Compound; Symmetry; Functional; Bulk modulus [GPa]
Cu2HfSe3; P21/m, No. 11; MACE-MPA-0+D3(BJ) (machine-learned potential); 36